Calculated properties

Ba₄HfIr₃O₁₂ (R-3m, #166)
functional: r2SCAN
formation energy: -2.3 eV/atom